With r2SCAN, we obtain for a Zn atom (bonded to 4 O; 2.86 Å from the defect) at interstitial H (charge -1; as H on metal; nearest metals Zn at 1.6 Å, Zn at 1.7 Å, Zn at 2.9 Å, Ga at 3.0 Å and Zn at 3.2 Å) in amorphous oxide of Ga and Zn in the atomic ratio 1:2 (remark: such values missed their lab check; a learned potential made the glass; usually not the lowest form at this charge) a QCC C_Q for Zn-67 of 32.3 MHz and a quadrupole asymmetry parameter η of 0.49.